Calculated properties

r2SCAN run on Ti19Ge2S36 (P-3m1) finished: V/N = 19.7 A^3/atom
r2SCAN run on HoScSe (P4/nmm) finished: V/N = 24.5 A^3/atom
r2SCAN run on Sc3Hf2TiC4 (C2/m) finished: ΔH_f = -0.81 eV per atom
r2SCAN run on monoclinic Co2Ir3 (C2/m, No. 12), (21-1) face finished: workfunction = 5.24 eV
PBEsol run on CsInF3 (Fm-3m) finished: net spin moment = 0.00 μB per atom
r2SCAN run on rhombohedral Cu6GaGe (R-3m, No. 166), (11-20) face finished: surface energy γ = 1.19 J m-2
r2SCAN run on triclinic LiMgZnBeScSe5 (P1, No. 1) finished: density ρ = 4.41 g/cm³, formation energy with respect to competing phases = 47 meV per atom, E_coh = 3.86 eV per atom
r2SCAN run on monoclinic Ni3W7O20 (C2/m, No. 12) finished: ΔH_f = -2.00 eV per atom
r2SCAN run on monoclinic LaAuN2 (C2/m, No. 12), no spin finished: V/N = 17.3 A^3/atom
r²SCAN+rVV10 run on triclinic KTmZrSe4 (P-1, No. 2) finished: incompressibility = 30 GPa
r²SCAN+rVV10 run on hexagonal NaNbSe2 (P63/mmc, No. 194), (0001) face finished: surface energy γ = 0.80 J m-2
r2SCAN run on tetragonal KNi2P4 (I4/mmm, No. 139) finished: V/N = 17.0 A^3/atom